Computed values

1. Si(001)/Si2N2O system, Si dangling bond (backed by three Si, a centre of the Pb family) near the interface, 0.8 Å into the Si from interface 1, total charge 0, reaction: Si-H + H′2 → Si-H′ + HH′: RPBE (remark: one path at one site in one model; the same calculation in HSE06 missed its lab check) forward barrier 2.28 eV, reverse barrier 2.32 eV, reaction energy (final less initial state) -0.04 eV
2. a-SiOₓ (x = 1.75, Si40O70 model), one Ar atom, diffusion bottleneck of a single cell, in an Si7O6 ring, centered 2.17 Å from the closest atom of the guest-free glass, closest contact d(Ar–O) = 2.62 Å: r2SCAN+rVV10 (remark: not checked against measurements; the glass is a bond-switching model) barrier to permeation (highest point of the easiest path through the glass, relative to the free gas) 1.40 eV, barrier to diffusion (highest point of the easiest path through the glass, relative to the lowest site) 1.70 eV, zero-point correction to the barrier to permeation 0.03 eV
3. free-standing (110) slab of tetragonal (P42/nmc) Hf0.5Zr0.5O2 with 8 cation layers, planes indexed in a 3.6 × 3.6 × 5.2 Å lattice, alternating hafnium and zirconium planes, 2 F replacing oxygen at each of 2 site(s) per 26 Å² per face: r2SCAN on r2SCAN+rVV10 geometries (remark: not checked against measurements; it may have no barrier to the lower form; only metastable) surface energy (mean of both faces, relative to the crystal and free HF and H2O at 0 K) -1.56 J/m2, energy relative to the bulk monoclinic (P21/c) phase and free HF and H2O at 0 K -205.3 meV per cation, energy change from the bare film (per O replaced by 2 F, taking up HF and giving off H2O, negative if favorable) -2.720 eV, magnitude of the difference between its faces' vacuum levels 0.07 eV
4. S at the Σ11 (332)[1-10] symmetric tilt grain boundary in bcc Mo, one solute atom per 0.93 nm²: r2SCAN meta-GGA (remark: not checked against measurements) free-surface segregation energy from a substitutional site in bulk Mo (negative if bound) (solute at its most stable site on either fracture surface) -4.51 eV
5. the second transition state in the aqueous cleavage of the Si-O bond of SiF3-OSiF3 (a cluster model of SiO2) by HF2⁻, 3 further explicit waters, etchant at 1 mol/L, associative path; at this point: Si-F forms and 4 H transfers: B3LYP-D4/C-PCM Si-O distance (bond to the leaving group) 1.736 Å, magnitude of the imaginary frequency 95 cm-1, Si-F distance (forming bond) 2.262 Å, angle between the forming bond and the bond to the leaving group 83 degrees
6. RuAl [Pm-3m], vanadium incorporated on the Ru sublattice: PBEsol + defect scattering theory (remark: not checked against measurements) residual resistivity in the dilute limit 6.43 μΩ cm per at.%
7. gas-phase addition pathway from WO2Cl2 + Si2H6 to W(SiH3O)2Cl2: ωB97X-D3(BJ) Si-Si distance (broken bond, in the product) 5.40 Å, Si-Si Mayer bond order (broken bond, in the product) 0.00, Si-O distance (new bond in the product) 1.66 Å, Si-O Mayer bond order (new bond in the product) 1.02, Hirshfeld charge on the W in the product 0.66 e, Hirshfeld charge on the Si at the reaction site in the product 0.39 e
8. isolated system of one neutral hydrogen atom and one neutral lithium atom, lowest state found, E(AB) − E(A) − E(B): scalar-relativistic CCSD(T) (remark: not checked against measurements) interaction energy (0.5 Å apart) 18.51 eV, interaction energy (0.6 Å apart) 11.71 eV, interaction energy (0.7 Å apart) 7.049 eV, interaction energy (0.8 Å apart) 3.812 eV, interaction energy (0.9 Å apart) 1.571 eV, interaction energy (1 Å apart) 0.033 eV
9. Ru [P63/mmc], Si diffusing by the vacancy mechanism, substituting for Ru, as a complex with a vacant Ru site: r2SCAN meta-GGA Bader charge of Si (at the transition state) 0.63 e, magnetic moment of Si (at the transition state) 0.0 μB, relaxation volume (at the transition state) -3.2 Å³, shortest Si-Ru distance (at the transition state) 2.32 Å
10. isolated system of one neutral hydrogen atom and one neutral barium atom, lowest state found, E(AB) − E(A) − E(B): scalar-relativistic MP2 (remark: not checked against measurements) interaction energy (0.4 Å apart) 258.0 eV, interaction energy (0.45 Å apart) 194.7 eV, interaction energy (0.5 Å apart) 150.8 eV, interaction energy (0.6 Å apart) 93.76 eV, interaction energy (0.7 Å apart) 59.16 eV, interaction energy (0.8 Å apart) 37.93 eV
11. gaseous SiI3OCH(CH2N(CH3)2)(CH3), 10 Pa in N2 diluent (100 Pa): unimolecular rate theory on ωB97M(2)//PBE0-D3(BJ) (remark: the same calculation in ωB97M-V missed its lab check on main-group rates; faster routes may be missing) log10 of an upper bound on the total one-step unimolecular decomposition rate in s⁻¹ (100 °C) -17.3, log10 of an upper bound on the total one-step unimolecular decomposition rate in s⁻¹ (200 °C) -10.6, log10 of an upper bound on the total one-step unimolecular decomposition rate in s⁻¹ (300 °C) -6.1, log10 of an upper bound on the total one-step unimolecular decomposition rate in s⁻¹ (400 °C) -2.8, temperature at which an upper bound on the total one-step unimolecular decomposition rate reaches 0.01 s⁻¹ 430 °C
12. amorphous In-Zn-O with In:Zn = 1:3, In atom (bonded to 5 O at 2.00 to 2.25 Å), pristine, quenched model 2: r2SCAN meta-GGA (remark: such values missed their lab check, which had only other elements; a learned potential made the glass) quadrupole coupling C_Q of ¹¹⁵In -314 MHz, field-gradient asymmetry η 0.32
13. gaseous RuHBr2: ωB97M(2)//PBE0-D3(BJ) energy of the broken-symmetry doublet relative to the quartet 58.1 kJ/mol
14. Ta2N [P-31m], one H atom captured by the Ta monovacancy, H with 3 Ta and 1 N neighbors: PBEsol on rescaled r2SCAN geometries (remark: not checked against measurements) binding energy of interstitial H to the vacancy (positive if they attract, without zero-point energy) 0.60 eV, binding energy of interstitial H to the vacancy (positive if they attract, with zero-point energy from r2SCAN) 0.52 eV
15. amorphous In-Ga-Zn oxide (In:Ga:Zn = 2:3:1), O atom (bonded to 2 Ga and 1 Zn; 2.94 Å from the defect) at interstitial H (charge -1; as a hydroxyl; nearest metals Ga at 2.3 Å, Ga at 2.4 Å, Ga at 2.5 Å, In at 2.5 Å and In at 2.8 Å): LAK on r2SCAN geometries (remark: such values missed their lab check; a learned potential made the glass; it may ionize in a larger cell; metals trap two of the electrons, and in HSE06 such forms are almost never as stable as charge +1) quadrupole coupling C_Q of ¹⁷O 3.86 MHz
16. FSG (SiOF) with 7 at.% F (modeled as Si36F8O68), reaction Si-O + HCl → Si-Cl + H-O of one molecule with one Si-O bond, at one 1.62 Å bond picked for a low product, with the attacked Si bonded to 1 F and 3 O, and the leaving O to 2 Si at an angle of 135° to the bond: PBE0-D3(BJ) on r2SCAN+rVV10 geometries (remark: not checked against measurements; the glass is a bond-switching model) energy of the molecule beside the bond before it reacts (relative to the free gas and the empty glass) -0.37 eV